Simulation summary

r²SCAN predicts that BiCu₃PdCa (space group R3m) has a mass per unit volume of 8.94 g cm⁻³, an E_compound − E_competing phases of 136 meV per atom, an E_coh of 3.63 eV per atom and a Fermi-level density of states of 0.048 per eV per atom. HSE06 gives chalcopyrite AgFeSe2 (space group I-42d) a calculated lowest direct bandgap of 1.81 eV and a calculated band gap including spin-orbit coupling of 1.67 eV. In the lab, it shows a band gap of 0.23 eV (chalcopyrite). r²SCAN gives the (0001) face of SnMg₆Ca₃GeSi₃ (space group P6₃) (remark: may be polar) an E_surf of 1.03 J m-2. r2SCAN, for the best-conducting or the mean polarisation gives Hg₂TeF₅ (space group Cm) (wavelength: 633, thickness: 10) an energy ħω_pl of the lowest plasma resonance (highest-conductivity or mean polarisation) of 1.90 eV and an interband onset energy (interband ε₂ = 1, best-conducting or average polarisation) of 1.33 eV. G0W0@r2SCAN predicts that BeP2 (space group Pna21) (start: r²SCAN) has a smallest direct energy gap from single-shot GW with r²SCAN orbitals and eigenvalues of 2.73 eV and an Eg,dir − Eg (G0W0 on r2SCAN) of 0.48 eV. r²SCAN predicts that the (011) face of MoBe₂O₄ (space group Pnma) has an E_surf of 0.49 J m-2. r2SCAN+U predicts that PtFeKO₄ (space group Pnma) has a modulus of elasticity in shear of 37 GPa and a tensile modulus of 91 GPa. r²SCAN predicts that Pd₃Ca₂Li (space group R3̄m) (spin-orbit: if heavy) has a r2SCAN square-wire resistivity ρ (w = 8 nm, T = 300 K, any SOC correction included) of 25.5 micro-ohm cm.